Computed values

Crystal  Symmetry  System  Method  Bulk modulus B [GPa]
NiIrBa2O6  Fm-3m, No. 225  -  GGA-PBEsol  150
Sr2CN2ClBr  Cm, No. 8  -  GGA-PBEsol  44
CaBaSi4  P-3m1, No. 164  -  GGA-PBEsol  61
Cu9PdLi2  P-3m1, No. 164  -  GGA-PBEsol  131
Al2Co2Ge  P-3m1, No. 164  -  MACE-MPA-0 (machine-learned potential)  166
BeLiAgGeS4  I-4  -  PET-MAD-S 1.6 (machine-learned potential)  59
W5Mo3  I-4m2, No. 119  -  PET-OMAD-S (machine-learned potential)  283
LaYO2H2  P-4m2  1 + 1 superlattice  GGA-PBEsol  121